Computed values

With r²SCAN+rVV10 with HSE06 band edges, we obtain for P-6m2 InSe(0001) on Fm-3m CaO(100) a valence-band offset (InSe minus CaO) of -0.17 eV and a conduction-band offset (InSe minus CaO) of -4.38 eV.

With r²SCAN+rVV10 with HSE06 band edges, we obtain for tetragonal Tb2O2Te(102) on a tetragonal SnO(001) substrate (remark: 4f levels left out) a valence-band offset (Tb2O2Te minus SnO) of -0.01 eV and a conduction-band offset (Tb2O2Te minus SnO) of 1.51 eV.

Calculations on hexagonal InGaO3(0001) on a hexagonal BN(0001) substrate with r²SCAN+rVV10 with HSE06 band edges yield a valence-band offset (InGaO3 minus BN) of -2.79 eV and a conduction-band offset (InGaO3 minus BN) of -5.01 eV.

With r²SCAN+rVV10 with HSE06 band edges, we obtain for rhombohedral MoS2(0001) on a trigonal Ge2Sb2Te5(0001) substrate a valence-band offset (MoS2 minus Ge2Sb2Te5) of -0.90 eV and a conduction-band offset (MoS2 minus Ge2Sb2Te5) of 0.17 eV.

With HSE06, we obtain for tetragonal MgSiAs2(110) on a tetragonal ZnSnP2(110) substrate (remark: this method missed its lab check) a valence-band offset (MgSiAs2 minus ZnSnP2) of -0.23 eV and a conduction-band offset (MgSiAs2 minus ZnSnP2) of -0.20 eV.

Calculations on orthorhombic Ag2BaSnS4(001) on a λ-NdBO3(101) substrate with r²SCAN+rVV10 with HSE06 band edges (remark: 4f levels left out) yield a valence-band offset (Ag2BaSnS4 minus NdBO3) of 2.76 eV and a conduction-band offset (Ag2BaSnS4 minus NdBO3) of -2.34 eV.

Calculations on cubic CeO2(110) on an orthorhombic MoO3(100) substrate with r²SCAN+rVV10 with HSE06 band edges yield a valence-band offset (CeO2 minus MoO3) of 2.16 eV and a conduction-band offset (CeO2 minus MoO3) of 2.44 eV.

Calculations on P63mc MgTe(10-10) on Pnma SnS(100) with r²SCAN+rVV10 with HSE06 band edges yield a valence-band offset (MgTe minus SnS) of -0.41 eV and a conduction-band offset (MgTe minus SnS) of 1.47 eV.

Calculations on tetragonal PdSe(110) on a monoclinic HgCdO2(11-1) substrate with r²SCAN+rVV10 with HSE06 band edges yield a valence-band offset (PdSe minus HgCdO2) of 0.49 eV and a conduction-band offset (PdSe minus HgCdO2) of -0.45 eV.

Calculations on columbite-type CaNb2O6(010) on a rhombohedral Al2O3(01-12) substrate with r²SCAN+rVV10 with HSE06 band edges yield a valence-band offset (CaNb2O6 minus Al2O3) of -0.60 eV and a conduction-band offset (CaNb2O6 minus Al2O3) of -3.51 eV.

With r²SCAN+rVV10 with HSE06 band edges, we obtain for tetragonal CuInSe2(101) on a rhombohedral Al2O3(01-12) substrate a valence-band offset (CuInSe2 minus Al2O3) of 3.00 eV and a conduction-band offset (CuInSe2 minus Al2O3) of -4.45 eV.

With r²SCAN+rVV10 with HSE06 band edges, we obtain for Cmc21 Si2N2O(110) on P4/mmm Ca3BN3(110) a valence-band offset (Si2N2O minus Ca3BN3) of -2.75 eV and a conduction-band offset (Si2N2O minus Ca3BN3) of 2.61 eV.

With r²SCAN+rVV10 with HSE06 band edges, we obtain for tetragonal InGaP2(112) [zincblende (110)] on a cubic SiC2N4(110) substrate a valence-band offset (InGaP2 minus SiC2N4) of 1.57 eV and a conduction-band offset (InGaP2 minus SiC2N4) of -2.21 eV.

Calculations on R-3m MgCN2(01-12) on Pnma SrCaGe(001) with r²SCAN+rVV10 with HSE06 band edges yield a valence-band offset (MgCN2 minus SrCaGe) of -3.24 eV and a conduction-band offset (MgCN2 minus SrCaGe) of 0.93 eV.

With r²SCAN+rVV10 with HSE06 band edges, we obtain for P63/m Si3N4(10-10) on F-43m BeS(110) a valence-band offset (Si3N4 minus BeS) of -0.19 eV and a conduction-band offset (Si3N4 minus BeS) of 1.52 eV.

Calculations on trigonal HfS2(0001) on a cubic AlSb(110) substrate with r²SCAN+rVV10 with HSE06 band edges yield a valence-band offset (HfS2 minus AlSb) of -1.46 eV and a conduction-band offset (HfS2 minus AlSb) of -1.16 eV.

Calculations on monoclinic Y2GeO5(20-1) on a 2H delafossite AgAlO2(11-20) substrate with r²SCAN+rVV10 with HSE06 band edges yield a valence-band offset (Y2GeO5 minus AgAlO2) of -1.56 eV and a conduction-band offset (Y2GeO5 minus AgAlO2) of 1.42 eV.

With r²SCAN+rVV10 with dielectric-dependent hybrid r²SCAN band edges, we obtain for P-4m2 InGaP2(112) [zincblende (110)] on P-4m2 AlInP2(100) [zincblende (110)], fit 3 (remark: not checked against measurements) a valence-band offset (InGaP2 minus AlInP2) of 0.30 eV and a conduction-band offset (InGaP2 minus AlInP2) of -0.17 eV.

With r²SCAN+rVV10, we obtain for chalcopyrite-type ZnSnSb2(110) on a chalcopyrite CuAlTe2(110) substrate, lattice match 3 (remark: this method missed its lab check) a valence-band offset (ZnSnSb2 minus CuAlTe2) of 0.42 eV and a conduction-band offset (ZnSnSb2 minus CuAlTe2) of -1.08 eV.

With r²SCAN+rVV10 with HSE06 band edges, we obtain for Fm-3m LiI(110) on I41/amd ZrSiO4(100) a valence-band offset (LiI minus ZrSiO4) of 2.62 eV and a conduction-band offset (LiI minus ZrSiO4) of 1.09 eV.

Calculations on cubic InSb(110) on a tetragonal HgCdTe2(100) [zincblende (110)] substrate, lattice match 2 with r²SCAN+rVV10 with dielectric-dependent hybrid r²SCAN band edges (remark: not checked against measurements) yield a valence-band offset (InSb minus HgCdTe2) of 0.51 eV and a conduction-band offset (InSb minus HgCdTe2) of 0.08 eV.

Calculations on cubic In2O3(100) on an orthorhombic GeAsSe(001) substrate with r²SCAN+rVV10 with HSE06 band edges yield a valence-band offset (In2O3 minus GeAsSe) of -1.71 eV and a conduction-band offset (In2O3 minus GeAsSe) of -1.38 eV.

With r²SCAN+rVV10 with HSE06 band edges, we obtain for tetragonal SrHCl(001) on a tetragonal Cu2ZnSiTe4(001) substrate a valence-band offset (SrHCl minus Cu2ZnSiTe4) of -2.54 eV and a conduction-band offset (SrHCl minus Cu2ZnSiTe4) of 1.62 eV.

Calculations on cubic GaAs(100) on a tetragonal Ga2AsP(001) [zincblende (100)] substrate, lattice match 4 with r²SCAN+rVV10 with HSE06 band edges (remark: not checked against measurements) yield a valence-band offset (GaAs minus Ga2AsP) of 0.19 eV and a conduction-band offset (GaAs minus Ga2AsP) of -0.26 eV.